Simulation summary

According to r²SCAN+rVV10, an O vacancy near the interface of amorphous HfO2 on monolayer MoS2 (2.1 Å into the amorphous HfO2 from interface 1, total charge +1, reaction: H in the O vacancy → the vacancy + H on a nearby anion) (remark: one path at one site in one model; may include a change elsewhere in the stack; only H's modes are counted; not checked against measurements) has a zero-point energy of the transition state minus that of the reactant state, with hydrogen of -0.064 eV, a ZPE correction to E_a,fwd with D in place of H of -0.046 eV, a ZPE(transition state) − ZPE(final state) for hydrogen of -0.167 eV, a ZPVE correction to the reverse reaction barrier with D of -0.118 eV, a zero-point energy correction to the reaction energy, with hydrogen of 0.103 eV and a zero-point energy contribution to ΔE of reaction, with deuterium of 0.073 eV.
According to PBEsol on r²SCAN+rVV10 geometries, rock-salt SrO with 1 Ba for Sr in 16 formula units (stress-free, space group Im-3m, pseudocubic axes a ≤ b ≤ c) (remark: this method missed its lab check) has an electronic dielectric constant along a of 3.90, an ε_∞ along b of 3.90 and a high-frequency dielectric constant along c of 3.90.
At the LAK on r²SCAN geometries level, an O atom (neighbours Zn at 1.96 Å (which has 4 O), Ga at 1.97 Å (5 O), Ga at 1.97 Å (5 O); 2.56 Å from the defect) at an O vacancy holding one H (charge +1; as H on metal; the missing O was bonded to 1 In and 2 Zn; nearest metals Zn at 1.9 Å, In at 1.9 Å, Zn at 1.9 Å, Ga at 3.5 Å and Ga at 3.7 Å) in amorphous mixed oxide of indium, gallium and zinc in the atomic proportions 1:2:1 (remark: such values missed their lab check; a learned potential made the glass; includes a lasting rearrangement of the glass) shows a ¹⁷O C_Q of 5.02 MHz and a η (EFG) of 0.46.
According to DFT-HSE06, an aluminum–yttrium defect pair (Al_Hf–Y_Hf) in ferroelectric orthorhombic HfO2 (charge -1, spin 1/2, about C1 symmetry, nucleus: O with 2 Hf at 2.05 to 2.09 Å and 1 Y at 2.13 Å, 2.93 Å from the atom with the most spin) (remark: this charge is never the stable one; the electron may be partly the host's own) has an isotropic hyperfine parameter a for ¹⁷O of -3.53 MHz, an electron–nuclear dipolar coupling constant T for ¹⁷O (A∥ = A_iso + 2T) of -3.24 MHz, a spin density integrated over the atom's Voronoi cell of 0.017 electrons, a s-orbital spin population in the atom's PAW sphere of 0.001 electrons and a spin-up minus spin-down p occupation in the atom's PAW sphere of 0.015 electrons.
At the r²SCAN+rVV10 + transition-state theory with a kT/h prefactor level, an O vacancy near the interface of SiO2 on the (0001) and (000-1) faces of 4H-SiC (3.5 Å into the amorphous SiO2 from interface 1, the Si face, (0001), of 4H-SiC against SiO2, total charge 0, reaction: Si-Si + NH3 → Si-NH2 + H-Si) (remark: one path at one site in one model; the bonds that change differ from those named; more than one step, with one saddle converged; not checked against measurements) shows a log10 of the forward rate constant (s⁻¹) from the ZPE-corrected barrier at 125 °C of -34.6, a log10 of the forward rate constant (s⁻¹) from the ZPE-corrected barrier at 400 °C of -15.0, a log10 of the backward rate constant in s⁻¹, including ZPE correction, at 125 °C of -41.0 and a log10 of the backward rate constant in s⁻¹, including ZPE correction, at 400 °C of -18.8.
At the harmonic transition-state theory on RPBE//rev-vdW-DF2 level, the reaction Ru(C6H6)(chd)* → Ru(cyclo[CH2CHCHCHCHCH])(C6H6)* + H* on Al-terminated RuAl(100) precovered with 6.2 CH3 per nm² (1.61 nm² cell, chd: 1,3-cyclohexadiene) (remark: any barrier to entering the layer is left out; may be too fast, as any rise to the separated fragments isn't counted) shows a log10 of the unblocked reaction probability per gas-surface encounter at 300 °C (no blocking by the layer) of -18.3.
At the CCSD(T)//ωB97X-D3(BJ) level, gaseous CoCl2(OMe2) (name: dichloro(dimethyl ether)cobalt) (remark: not checked against measurements) shows an ionization energy without geometry relaxation of 9.61 eV, an IP_ad of 8.99 eV, a vertical first electron affinity of 1.35 eV, an AEA to a weakly bound anionic complex of fragments of 1.74 eV and a negative-ion vertical detachment energy (ion made up of loosely held fragments) of 2.86 eV.
According to PBEsol at r²SCAN's lattice, a boron–oxygen defect pair (B_Si–O_C) in 4H-SiC (4H host, defect with charge +1 and Cs point-group symmetry) has an interatomic distance d_B–C from the defect B, averaged over 3 adjacent C atoms of 1.629 Å and an interatomic distance d_O–Si from the defect O, averaged over 3 adjacent Si atoms of 1.852 Å.
According to DFT-HSE06, interstitial O near the orthorhombic Hf0.5Zr0.5O2(100)/amorphous SiO2 interface (1.6 Å into the orthorhombic Hf0.5Zr0.5O2 from interface 2, bonded to 2 Hf + 1 O + 1 Zr at charge +2, bonded to 1 Hf + 2 Zr at charge -2) (remark: one site in one model; a metastable level; includes a wider rearrangement of the stack; the defect moves or rebonds away from this site; this method missed its lab check; includes rebonding) has an offset ΔQ of the potential energy minima in the configuration coordinate diagram, 0/-1 of 24.8 amu^½ Å.
According to ωB97M-V//ωB97X-D3(BJ), the protonolysis reaction SiH2ClN(CH3)2(g) + HCl(g) → SiHCl2N(CH3)2(g) + H2(g) (remark: this method missed its lab check on activation energies) has an enthalpic barrier at 298 K from infinitely separated reactants along the singlet reaction path of 127.0 kJ/mol.
At the TASK level, an N vacancy near the interface of Al2SiO5 on GaN(0001) (3.5 Å into the GaN from interface 2, the N face, (000-1), of GaN against Al2SiO5, at a site bonded to 4 Ga) (remark: one site in one model; shallow levels aren't counted) shows a stable charge state q at E_F = E_V (GaN) of 3 e and a stable charge q at the GaN conduction-band edge Fermi level position of -1 e.
At the r²SCAN+rVV10 level, an isolated V adatom on Pt(100) (remark: functionals disagree on its spin) shows a place-exchange energy with a surface atom of 0.060 eV.
At the DFT-PBEsol level, a (001) superlattice of anatase TiO2 and HfO2 (2 and 1 cation planes in turn, stress-free, space group C2/c, the ideal anatase cell's axes a ≤ b) (remark: the same calculation in PBEsol on the r2SCAN+rVV10 structure missed its lab check) shows an electronic dielectric constant along a of 5.66, an ε_∞ along b of 5.66 and a high-frequency dielectric constant along c of 5.24.
According to rev-vdW-DF2//r²SCAN+rVV10, the etch step (*Ge)3Ge(OH) + H2O(g) → (*Ge)2Ge(OH)2 + *GeH (H2O breaking the Ge-Ge back bond) on Ge(111) with a monolayer of H (one on each outermost Ge atom) (1.25 nm² surface cell) (remark: not checked against measurements) has a reactant adsorption energy (negative if bound) of -0.38 eV and an E(product) − E(separated reactants) of 0.68 eV.
According to r²SCAN+rVV10, a gain peak (mostly the antisymmetric N-C stretch of CH3 bonded to N) in the infrared difference spectrum (after less before, reacting groups only, field normal to the surface, 20 cm-1 line width) of the step Hf(NMe2)4 → Hf(NMe2)3* + NMe2* on bare AlN(10-10) surface with no adsorbates (cell area 0.9 nm²) (remark: the product may have lower forms) has a band position (harmonic approximation) of 1181 1/cm.
At the DFT-r2SCAN level, an additional titanium atom in the amorphous Ru50Ti50 matrix (relaxation started from the biggest holes in the network, averaged over sites) (remark: not checked against measurements; a learned potential made the glass) shows a solution energy relative to bulk Ti of -0.47 eV and an E_sol(TS) of the lowest-barrier hop, ref. bulk Ti of 0.99 eV.
At the r²SCAN+rVV10 level, the band of the antisymmetric C-H stretch of CH3 bonded to Si (6 modes per cell) at the reacting site before the step SiMe3* → SiMe2* + Me* (earlier: SiMe3(NMe2) dissociates at its bond to NMe2) on pristine Ir(111) slab (cell area 1.0 nm²) (remark: such values missed their lab check in r2SCAN+rVV10) shows a harmonic wavenumber of the lowest mode in the band of 3054 1/cm and a highest harmonic normal-mode frequency within the band of 3085 1/cm.
According to rev-vdW-DF2, the reaction Hf(cyclo[CCHCHCHCH])Cp(NH)* → Hf(cyclo[CCHCHCHCH])(Cp)* + NH* on Hf/N-terminated HfN(100) has a Hf-N bond length in the transition state (breaking bond) of 3.29 Å, a magnitude of the imaginary frequency at the transition state in the rigid-slab approximation of 110 1/cm, a transition-state net Bader charge of the adsorbate of -1.34 e and a ZPE correction to E_a,fwd of 0.03 eV.
According to DFT-r2SCAN, an O atom (bonded to 4 In; 2.27 Å from the defect) at an O vacancy (charge +2; the missing O was bonded to 3 In and 1 Ga; nearest metals In at 1.9 Å, In at 2.2 Å, Ga at 2.4 Å, In at 2.6 Å and In at 3.3 Å) in amorphous In-Ga oxide (In:Ga = 3:1) (remark: such values missed their lab check; a learned potential made the glass) has a ¹⁷O C_Q of 4.47 MHz and a η (EFG) of 0.55.
According to r²SCAN with a full core hole, an O atom (of a hydroxyl; neighbours In at 2.10 Å (which has 5 O), In at 2.27 Å (6 O); H at 0.981 Å; 0.98 Å from the defect) at interstitial H (charge +1; as a hydroxyl; nearest metals In at 2.6 Å, In at 2.6 Å, In at 2.6 Å, In at 2.7 Å and In at 2.8 Å) in amorphous In2O3 (1 eV broadening, energy scale calibrated to ZnO's measured peak) (remark: not checked against measurements; a learned potential made the glass) has an O K-edge XANES peak height (absolute cross section, peak 1 of 4) of 0.61 Mb, an O K-edge absorption cross section at the 2nd of 4 peaks of 1.08 Mb, an oxygen K-edge X-ray absorption cross section at peak 3 of 4 of 0.70 Mb and an O K-edge XAS peak cross-section (peak 4 of 4) of 0.37 Mb.
According to ωB97M-V//ωB97X-D3(BJ), the gas-phase dissociation AsH(NEt2)2 → AsH(NEt2) + NEt2 (remark: not checked against measurements) has a bond dissociation energy at 0 K of 2.21 eV.
According to HSE06 on r²SCAN+rVV10 geometries, rocksalt-structured ZnO with substitutional Ce (4.17% of cation sites) and charge-compensating cation vacancies (4.17% of cation sites) (0 GPa, Zn44Ce2O48 quasirandom supercell, single configuration) (remark: this method missed its lab check) has a calculated band gap (counting any defect levels) of 2.90 eV.
According to DFT-r2SCAN, a strontium–titanium defect pair (Sr_Hf–Ti_Hf) in HfZrO4 in Pc, #7 (polar orthorhombic phase, Hf and Zr in alternate (001) planes, charge -2, atom: O with 1 Ti at 1.79 Å, 1 Zr at 2.20 Å and 1 Sr at 2.45 Å, 1.8 Å from the defect) has a ground-state q_Bader(O) of -1.19 e and an O Bader charge variation ΔQ with respect to the perfect lattice of 0.13 e.
According to r²SCAN molecular dynamics, the recoil ejection of O from the surface of bare TiN(100) modified by 2:1 O-for-N replacement (11.2/nm²) (11.31 eV primary knock-on atom O, 0.08 Å deeper than the outermost atom, 2 O–Ti bonds to the slab, directed along the normal toward vacuum, 0.71 nm² cell, 0 K, one simulation) has an upward displacement of the O atom at 56.5 fs of 3.56 Å and an upward displacement of the O atom at 72.25 fs of 4.06 Å.
At the rev-vdW-DF2 level, an ordered monolayer of the carboxylic acid C11H5F17O2 (R-COOH → RCOO* + ½ H2, R = 1H,1H,2H,2H-perfluorodecyl) on pristine (0001) facet of Co (1-molecule cell, 3.17 molecules/nm²) (remark: this kind of calculation missed its lab check) shows a monolayer thickness (top atom of the uncoated surface to top atom of the molecules, excluding H) of 13.9 Å.
According to a mean-field microkinetic model on r²SCAN+rVV10//rev-vdW-DF2 (worse than guessing on published processes), thermal ALD of Al3Ti on Al-terminated Al3Ti(110) from TiF4, then AlH3(N(CH3)3) (doses: 10 Pa for 2 s then 100 Pa for 10 s, with 5 s purges) (remark: this model missed its lab check; some by-products' volatility is assumed; saturation is unsure, as dense layers rebuild the surface; the cycles deposit an excess of the co-reactant's metal, off the film's composition, with solid AlN favoured; the co-reactant alone keeps depositing its own metal; the outcome rests on a by-product's vapour pressure, which is very unsure) has a net growth per cycle (GPC) of Al at 400 °C of 460 atoms/nm².
At the HSE06 ΔSCF on r²SCAN+rVV10 geometries level, a C atom (in C2H3O2; bonded to 2 O and C) of reacted acetic acid (split into C2H3O2 (on Al) and H (on O)) on bare α-Al2O3(1-102) (coverage 0.82 per nm²) (remark: other products may be lower; less sure, as electrons probably drifted into a level that the hole pulls down) shows a C 1s binding energy (referenced to the vacuum level of the adsorbate-free surface, calibrated to one measured line) of 294.83 eV.
At the DFT-r2SCAN level, Ca,Nb co-doped antipolar orthorhombic Pbca ZrO2 with 3.12% Ca and 6.25% Nb on the cation sites (0 GPa, Zr29Nb2CaO64 quasirandom supercell, single configuration) (remark: not checked against measurements) shows a calculated band gap (counting any defect levels) of 3.60 eV.
According to r²SCAN on r²SCAN+rVV10 geometries, one Ar atom in amorphous phase of GeO2 (most stable location in one simulation box, center-to-nearest-atom distance in undisturbed glass: 3.38 Å, shortest contact: Ar···O 3.39 Å) (remark: not checked against measurements; a learned potential made the glass) has an incorporation energy E_inc (free-gas reference, negative means bound) of -0.08 eV.
At the harmonic transition-state theory on optB88-vdW//rev-vdW-DF2 level, the reaction SiH3N(CH3)2* → SiH2N(CH3)2* + H* on Si-terminated CoSi2(111) precovered with 1.3 iPr-amd per nm² (1.49 nm² cell, iPr-amd: N,N'-diisopropylacetamidinate) (remark: the same calculation in rev-vdW-DF2 missed its lab check on clean surfaces' barriers; any barrier to entering the layer is left out; may be too fast, as any rise to the separated fragments isn't counted) shows a log10 of the unblocked reaction probability per gas-surface encounter at 300 °C (no blocking by the layer) of -8.1.
According to r²SCAN+rVV10, the reaction O-GaMe2* + O → O-GaOMe* + Me (ligand's substitution by a radical; following O-H* + GaMe3 → O-GaMe2* + CH4; the grafted Ga is bonded to one O and one OH of the surface) on β-Ga2O3(010), hydroxylated, terminal OH 5.8 nm⁻², bridging OH 5.8 nm⁻² (1.37 nm² surface cell) has a transition-state interatomic distance of the Ga–O bond made in the reaction of 2.52 Å, a TS bond length of the Ga–C bond that is cleaved of 2.04 Å and a minimum possible magnitude of the imaginary frequency at the saddle point of 98 1/cm.
At the DLPNO-CCSD(T)/CBS//B3LYP-D4 plus ωB97M-V/SMD solvation level, the reaction of H3PO4 with Si(OH)F2–OSiH3 (model compound for SiO2) that cleaves the Si–O linkage in aqueous solution (no extra explicit H2O, [etchant] = 1 M, associative mechanism) (remark: this method missed its lab check) shows a ΔG of the product complex vs. separated reactants (25 °C) of 38.3 kJ/mol.